{"compound": "YSc2In3N6", "space_group": "Pmm2", "system": "C substituting for N (site 3 of 6), 1 in 12", "method": "DFT (LDA)", "remark": "doubtful: the moment doesn't fit the electron count, so bands are partly filled on this k-mesh", "net spin moment of the cell [μB]": 0.501, "largest spin moment on one atom [μB]": 0.173}
{"compound": "Pd₃ZnO₆", "space_group": "Cmmm, no. 65", "system": "Cu dopant on a Zn site, 1-in-4 replacement", "method": "r²SCAN+D3(BJ)-ATM", "net spin moment of the cell [μB]": 1, "largest spin moment on one atom [μB]": 0.631}
{"compound": "RbCrSe₂", "space_group": "R3̄m, no. 166", "system": "neutral interstitial Cr, 28-atom simulation cell", "method": "DFT-PBEsol", "net spin moment of the cell [μB]": 19, "largest spin moment on one atom [μB]": 3.040}
{"compound": "layered LiNbO₂", "system": "Ag dopant on a Nb site, 1-in-8 replacement", "method": "vdW-DF2", "remark": "doubtful: the moment doesn't fit the electron count, so bands are partly filled on this k-mesh", "net spin moment of the cell [μB]": 0.994, "largest spin moment on one atom [μB]": 0.210}
{"compound": "rhombohedral perovskite KNbO₃", "system": "Se dopant on a Nb site, 1-in-9 replacement", "method": "r²SCAN+rVV10", "net spin moment of the cell [μB]": 1, "largest spin moment on one atom [μB]": 0.146}
{"compound": "SrCaCu₂F₈", "space_group": "I4̄, no. 82", "system": "neutral interstitial Li, 24-atom simulation cell", "method": "DFT-PBEsol", "net spin moment of the cell [μB]": 3, "largest spin moment on one atom [μB]": 0.611}
{"compound": "BaSbH", "space_group": "P1, no. 1", "system": "Si dopant on a Sb site (7-fold site), 1-in-12 replacement", "method": "AM05", "remark": "doubtful", "net spin moment of the cell [μB]": 0.467, "largest spin moment on one atom [μB]": 0.184}
{"compound": "Ga₃AlN₃P", "space_group": "Pm, no. 6", "system": "neutral vacant Ga site (site 1 of 3), 32-atom simulation cell", "method": "DFT-r2SCAN", "remark": "doubtful: the moment doesn't fit the electron count, so bands are partly filled on this k-mesh", "net spin moment of the cell [μB]": 0.852, "largest spin moment on one atom [μB]": 0.220}
{"compound": "KO₂Cl", "space_group": "Cmcm, no. 63", "system": "P dopant on an O site, 12.5% P doping", "method": "r²SCAN+D3(BJ)", "net spin moment of the cell [μB]": 1, "largest spin moment on one atom [μB]": 0.314}
{"compound": "LiH₂SeI", "space_group": "Pmma, no. 51", "system": "neutral vacant H site, 40-atom simulation cell", "method": "mBJ", "net spin moment of the cell [μB]": 1, "largest spin moment on one atom [μB]": 0.458}
{"compound": "SiSe₂", "space_group": "P2₁/c, no. 14", "system": "Re dopant on a Si site (site 2 of 2), 1-in-8 replacement", "method": "rVV10", "net spin moment of the cell [μB]": 1, "largest spin moment on one atom [μB]": 0.524}
{"compound": "Ba3SiO5", "space_group": "I4/mcm", "system": "Nb substituting for Si, 1 in 4", "method": "DFT-PBEsol", "net spin moment of the cell [μB]": 1, "largest spin moment on one atom [μB]": 0.165}
{"compound": "AgAlS₂", "space_group": "P3m1, no. 156", "system": "Co dopant on an Ag site, 25% Co doping", "method": "r²SCAN+SOC", "net spin moment of the cell [μB]": 1.998, "largest spin moment on one atom [μB]": 1.888, "largest orbital moment on one atom, in size [μB]": 0.088}
{"compound": "Al₇P₆As", "space_group": "R3m, no. 160", "system": "neutral vacant P site (site 3 of 6), 56-atom simulation cell", "method": "TASK", "remark": "doubtful", "net spin moment of the cell [μB]": 1.013}
{"compound": "In₂TeSe", "space_group": "Cm, no. 8", "system": "As dopant on a Se site, 1-in-9 replacement", "method": "r²SCAN+D3(BJ)", "remark": "doubtful", "net spin moment of the cell [μB]": 0.472, "largest spin moment on one atom [μB]": 0.089}
{"compound": "ZrS₃", "space_group": "P2₁/m, no. 11", "system": "vanadium dopant on a Zr site, 1-in-8 replacement", "method": "r²SCAN+D3(BJ)", "net spin moment of the cell [μB]": 1, "largest spin moment on one atom [μB]": 1.221}